Calculations on orthorhombic CsRbPt3Se4 (Fmm2) (temperature: 300) with Boltzmann equation in PET-MAD, on a structure that the potential relaxed and DFT didn't yield an average κ_L at 300 K (MLIP, BTE) of 1.00 W m⁻¹ K⁻¹, a MLIP-BTE lattice thermal conductivity κ_L in the best-conducting direction at 300 K of 1.53 W m⁻¹ K⁻¹, a Boltzmann-transport lattice thermal conductivity κ_l along the poorest-conducting direction at 300 K from a machine-learned force field of 0.21 W m⁻¹ K⁻¹, a lattice thermal conductivity anisotropy ratio κ_max/κ_min at 300 K (BTE, machine-learned potential) of 7.41, a κ_L,avg (300 K, isotopically pure, BTE, MLIP) of 1.00 W m⁻¹ K⁻¹ and an average phonon linewidth-to-frequency ratio at 300 K from the Boltzmann transport equation with a machine-learned interatomic potential of 2.8 %.
Calculations on RbSmSe2 (R-3m) with HSE06 hybrid DFT (remark: 4f levels left out) yield a calculated minimum direct band gap of 3.32 eV.
With r2SCAN meta-GGA, we obtain for cubic PdGe (P2_13) a formation enthalpy of -0.3 eV/atom.
With r2SCAN+rVV10, we obtain for RbClF4 (I4/mcm) a calculated density of 3.02 g/cm^3, an E_hull (compound itself excluded from the hull) of 13 meV atom⁻¹ and an E_coh of 2.54 eV/atom.
Calculations on hexagonal NbC (P6_3/mmc) with isotropic Eliashberg theory in PBEsol yield a superconducting critical temperature T_c from the isotropic Eliashberg equations of 1.5 K. When NbC (Fm-3m) is measured, the superconducting temperature is 10.3 K.
With r2SCAN meta-GGA, we obtain for MgPtO3 (R3c) (remark: without LO-TO splitting) a highest phonon wavenumber at q = 0 (without LO–TO splitting) of 644 cm⁻¹.
Calculations on hexagonal Li2RhIr (P-6m2) with r2SCAN meta-GGA (remark: the magnetic order is undecided) yield a site magnetic moment (max.) of 0.34 Bohr magnetons, a saturation magnetic polarisation J_s of 0.06 T, an absolute DOS spin polarization at E_F of 19 % and an E(lowest non-FM order) − E(FM) of 0.0 meV per magnetic atom.
With r2SCAN with spin-orbit coupling, we obtain for tetragonal Ca4GeS5 (I4/mmm) a r²SCAN spin-splitting energy ΔE at the VBM of 0.000 meV, a r2SCAN Rashba coefficient α_R at the valence band maximum of 0.00 eV Å, a CB-edge spin splitting Δ_c from r2SCAN of 0.000 meV, an α_R (CBM, r2SCAN) of 0.00 eV Å and a valence-band-edge valley splitting calculated with r²SCAN of 0.000 meV.
With r2SCAN+rVV10, we obtain for trigonal CsMg2BiH2 (P-3m1) a calculated minimum direct band gap of 1.84 eV.
Calculations on orthorhombic (NH4)2CuBr3 (Pnma) with HSE06 hybrid DFT yield a calculated minimum direct band gap of 3.56 eV.
With PBEsol, quasi-harmonic to first order, we obtain for cubic Ca4MgRh6Sb6 (Im-3m) a PBEsol coefficient of linear thermal expansion (CLTE) at 300 K, averaged over the three axes of 11.3 ppm/K, a mean linear CTE (300–1000 K, PBEsol) of 11.8 ppm/K, a PBEsol Grüneisen parameter γ at 300 K of 1.56 and a thermal pressure coefficient αK_T at 300 K (PBEsol) of 3.05 MPa/K.
With phonons alone in PBEsol, at 300 K, we obtain for hexagonal Pd3CdPb2 (P6/mmm) an electron mean free path λ (300 K) of 6.0 nm.
Calculations on hexagonal InGaSeS (P-6m2) with r2SCAN+rVV10 with independent particles and HSE06's gap, at long wavelengths yield a long-wavelength birefringence in the independent-particle approximation of 0.053 and an index of refraction n(λ → ∞) at the independent-particle level of 2.63.
Calculations on monoclinic KNaTiO3 (C2/c) with HSE06 hybrid DFT yield a calculated energy band gap of 5.5 eV.
With r2SCAN meta-GGA, we obtain for tetragonal Rh3Sn (I4/mmm) a calculated density of 11.73 g/cm^3, an E_hull (compound itself excluded from the hull) of 21 meV atom⁻¹, an E_coh of 5.16 eV/atom and a density of states at the Fermi energy of 0.89 per eV per atom.
With r2SCAN+rVV10, we obtain for monoclinic NiP2S6 (P2) a formation enthalpy of -0.2 eV/atom.
Calculations on tetragonal SrMgSi3 (I4mm) with DFT (PBEsol) yield a calculated density of 3.12 g/cm^3 and a density of states at the Fermi energy of 0.30 per eV per atom.
Calculations on Pd3Pb2S2 (R-3m) with r2SCAN+rVV10, for the best-conducting or the mean polarisation (remark: above a zero of ε1 at 0.38 eV that is too damped to count) yield a lowest plasmon energy for the electric field along the most conductive direction or averaged over directions of 15.03 eV.
Calculations on trigonal HfAsI (P3m1) with r2SCAN+D4, averaged at 300 K yield a ⟨m_h*⟩ of 1.28 m_e.
Calculations on tetragonal YbCd2Sn (P4/mmm) with BEEF-vdW yield a calculated density of 8.40 g/cm^3 and a density of states at the Fermi energy of 0.60 per eV per atom.
With r2SCAN meta-GGA, we obtain for trigonal KZn(SO4)Cl (P3) a formation enthalpy of -1.8 eV/atom.
Calculations on orthorhombic Ti2NbAlB4 (Pmm2) with DFT (PBE) yield a calculated density of 5.07 g/cm^3, an E_hull (compound itself excluded from the hull) of 98 meV atom⁻¹, an E_coh of 6.54 eV/atom and a density of states at the Fermi energy of 0.57 per eV per atom.
With HSE06 hybrid DFT, we obtain for rhombohedral Li2PbTeO6 (R3) a calculated energy band gap of 2.5 eV.
With r2SCAN meta-GGA, we obtain for orthorhombic Sr2LuIn3O8 (Pmn2_1) a net magnetic moment μ of 0.0 Bohr magnetons per atom.